First-principles data

PBE run on (001) C54 titanium disilicide surface (space group Fddd, orthorhombic), 10.7 Å film finished: mean NN distance = 2.527 Å, separation of the film's two opposite outermost atomic planes = 8.578 Å, closest atom–atom distance = 2.501 Å
PBEsol run on ZrTiC2 (space group Pmmn), (010) surface, 4.8 Å film finished: surface energy per unit area = 3.1 J m⁻²